Simulation summary

[r2SCAN+rVV10] monoclinic AuSbTe [No. 12], (100) surface plane (remark: on (100), nearest to Sb and Te): activation energy for H2 dissociation from the gas phase (this run's DFT functional) = 1.52 eV, activation energy for H2* dissociation (this run's DFT functional) = 1.59 eV, H2 dissociation TS energy (functional used in this trial) = 1.52 eV